First-principles data

rev-vdW-DF2 predicts that atomic H adsorbed on Co/Si-terminated CoSi(100) precovered with 3.8 CO per nm² (lateral cell area: 1.56 nm²) has a total net Bader charge summed over the adsorbate atoms of -0.17 e, an adsorption-induced work function change of 0.07 eV and a highest-frequency harmonic mode of the adsorbate of 1882 1/cm.
rev-vdW-DF2 gives CH3CHCH adsorbed on Si-terminated C54-TiSi2(111) a nearest-neighbour C_ads–Si_surf distance of 1.81 angstrom, a nearest-neighbour C_ads–Ti_surf distance of 2.27 angstrom, a longest C–H bond in the adsorbed species of 1.11 angstrom and a longest intra-adsorbate C-C bond length of 1.52 angstrom.
r²SCAN+rVV10 gives tris(dimethylamino)(methyl)silane adsorbed on methylated amorphous SiO2 (a model of SiOCH), with 2.8 Si-CH3 and 1.4 OH per nm² (1.45 nm² cell) (remark: one patch of a glass that a learned potential made; the slab may have a lower form) an adsorption-induced change in cell dipole moment, positive with the positive end outward of 0.34 e Å, a ΔE_ZPE of adsorption of 0.05 eV and a molar entropy of adsorption (harmonic) at 250 °C and 1 bar of -200 J/(mol K).
r²SCAN gives a Zn atom (bonded to 5 O; 3.90 Å from the defect) at an O vacancy (charge 0; the missing O was bonded to 1 In, 1 Ga and 1 Zn; nearest metals Ga at 1.6 Å, Zn at 1.6 Å, In at 2.0 Å, In at 3.5 Å and Ga at 3.6 Å) in amorphous In-Ga-Zn oxide (In:Ga:Zn = 2:1:2) (remark: not checked against measurements; a learned potential made the glass; with the core hole its sign may differ) a Zn 1s binding energy shift without final-state effects, relative to the Zn average in the defect-free film of -0.56 eV and an initial-state ΔBE(Zn 1s) vs. the same atom without the defect of 0.04 eV.
GGA-PBEsol gives cubic zinc-blende GaN with Hf substituted on 6.25% of the cation sites and 2.08% of the cation sites left vacant for charge compensation (no applied stress, one SQS realization with cell contents Ga44Hf3N48) (remark: not checked against measurements) a cell length a of 4.527 angstrom.
transition-state theory on rev-vdW-DF2//r²SCAN+rVV10 predicts that the reaction Ru(EtCp)2 → C14H17Ru* + H* (by C-H scission; Ru(EtCp)2 = bis(ethylcyclopentadienyl)ruthenium) at a full inhibitor layer of trimethylamine (bound by NMe3 → C3H8N* + ½ H2; 3.2 per nm²), less one molecule per cell, on bare Ru(0001) slab (surface cell area 1.57 nm², p = 10 Pa) (remark: not checked against measurements; assumes that the H is carried off; with estimated vibrations) has a log10 of the net rate per site in s⁻¹ at 150 °C, for this reaction in the absence of competing ones of 4.1, a log10 of the net rate per site in s⁻¹ at 250 °C, for this reaction in the absence of competing ones of 3.7 and a log10 of the net rate per site in s⁻¹ at 350 °C, for this reaction in the absence of competing ones of 3.0.
r²SCAN+rVV10//rev-vdW-DF2 gives the reaction RhCl(PF3)(a) → Rh(PF3)(a) + Cl(a) on RhSi(011) in the MnP structure with Si termination (axes b < a < c) (remark: the same calculation in rev-vdW-DF2 missed its lab check) an activation energy from the adsorbed reactant of 0.43 eV.
r²SCAN gives a phosphorus substitutional on silicon (P_Si) in disilicon dinitride oxide (Cmc2_1) (charge state -1) (remark: such values missed their lab check) an initial-state O 1s core-level binding energy shift relative to the pristine crystal for an atom 4.0 Å from the defect center of -0.96 eV, an initial-state O 1s core-level binding energy shift relative to the pristine crystal for an atom 4.4 Å from the defect center of -1.07 eV, an initial-state N 1s core-level binding energy shift relative to the pristine crystal for an atom 5.0 Å from the defect center of -1.02 eV and an initial-state N 1s core-level binding energy shift relative to the pristine crystal for an atom 5.1 Å from the defect center of -0.96 eV.
GGA-PBEsol predicts that the band of the O-H stretch of hydrogen-bonded OH bonded to In and Zn (one mode per cell) on amorphous InGaZnO4 surface model (OH coverage = 6.9 nm⁻²) (A_cell = 1.2 nm²) (remark: not checked against measurements; one small patch, and a learned potential made the glass) has an absolute IR intensity A per cell (E-field perpendicular to the surface) of 8.4 km/mol.
r²SCAN+SOC + Boltzmann transport predicts that SrAg5 (P6/mmm) (remark: the same calculation in r2SCAN missed its lab check) has an a-axis phonon-limited resistivity at 373 K of 13.3 μΩ-cm, an electrical resistivity due to phonon scattering at 373 K, current along c of 6.01 μΩ-cm and an orientationally averaged phonon-limited resistivity at 373 K of 9.46 μΩ-cm.
r²SCAN+rVV10//rev-vdW-DF2 gives atomic Si adlayer on Al-terminated θ-CuAl2(001) (lateral cell area: 1.46 nm²) (remark: not checked against measurements; the surface itself rearranges) an E_f per adsorbate at 10.9 nm⁻² (average, referenced to SiH4(g) and H2(g)) of 0.06 eV.
HSE06 gives an O vacancy near the interface of SiO2 on Si(110) (0.6 Å into the amorphous SiO2 from interface 2, at a site bonded to 2 Si) (remark: one site in one model) a M_tot (spin) for charge state +1 of 1 μ_B, a shortest Si–Si internuclear distance across the vacancy with defect charge q = +1 of 4.36 angstrom and a peak single-atom spin from Hirshfeld population analysis, on Si, in the +1 charge state of 0.55 μ_B.